We ran RPBE on copper substituted for silicon at the Σ11 (113)[1-10] symmetrical tilt grain boundary in fluorite-structured CoSi2 (1 solute atom per 0.94 nm²) (remark: not checked against measurements) and found that its lowest segregation energy, referenced to a substitutional site in bulk CoSi2 (negative values favour segregation) is -1.06 eV. When Al substituting for Si at the coincidence interface of Si-terminated CoSi2(111) with Ta-terminated WC-type TaN(0001) (one solute atom per 0.86 nm², matched at 7:12 surface cells, rotated by 10.9°, TaN strained by -2.2% and -2.2%) is calculated with DFT-PBEsol (remark: not checked against measurements; an idealized interface, with no sites tried inside the TaN), the lowest segregation energy, referenced to a substitutional site in bulk CoSi2 (negative values favour segregation) is -0.36 eV. When Cl substituting for Co at the coincidence interface of Si-terminated CoSi2(111) with bcc Ta(110) (substituting on the most open Co site, one solute atom per 1.22 nm², matched at 5:8 surface cells, rotated by 24.7°, Ta strained by 0.5% and -1.5%) is calculated with DFT-r2SCAN (remark: not checked against measurements; an idealized interface, with no sites tried inside the Ta; the solute relaxes over 1 Å off that site), the segregation energy relative to a substitutional site in bulk CoSi2 (negative = favorable segregation) is -0.84 eV. We ran RPBE on Cu substituting for Co at the coincidence interface of Si-terminated CoSi2(111) with β-Si3N4(0001) (area per solute 0.49 nm², supercell with 4:1 surface cells, rotation angle 0°, in-plane strains in Si3N4 of -1.2% and -1.2%) (remark: not checked against measurements; an idealized interface, with no sites tried inside the Si3N4) and found that its lowest segregation energy, referenced to a substitutional site in bulk CoSi2 (negative values favour segregation) is -0.46 eV. When S substituting for Co at the coincidence interface of Si-terminated CoSi2(111) with Ti(0001) (one solute per 0.86 nm² of interface, lattice-matched at 7:12 surface cells with a 10.9° twist, mismatch strain of -2.2% and -2.2% taken up by Ti) is calculated with RPBE (remark: not checked against measurements; an idealized interface, with no sites tried inside the Ti; the partner has distorted; a lower, rearranged form isn't counted; the interface was relaxed in a higher electronic state), the lowest segregation energy, referenced to a substitutional site in bulk CoSi2 (negative values favour segregation) is -0.25 eV. When Sb-for-Si substitution at the Ru(0001)/Si-terminated CoSi2(111) CSL interface (substituting on the most open Si site, one solute atom per 0.86 nm², matched at 7:13 surface cells, rotated by 5.2°, Ru strained by 2% and 2%) is calculated with DFT-r2SCAN (remark: not checked against measurements; an idealized interface, with no sites tried inside the Ru), the segregation energy relative to a substitutional site in bulk CoSi2 (negative = favorable segregation) is -0.31 eV.